Simulation summary

amorphous Al62Si31Hf7 oxide by r²SCAN (remark: a learned potential made the glass) -> εs 7.487
Si78C22 glass (2.298 g/cc) by r²SCAN (remark: a learned potential made the glass) -> εs 17.527
Ge49In14Se37 glass by r²SCAN (remark: a learned potential made the glass) -> εs 23.838
75.7ZnO-8.1Ga2O3-16.2SiO2 glass (mol%) by r²SCAN (remark: a learned potential made the glass) -> εs 10.849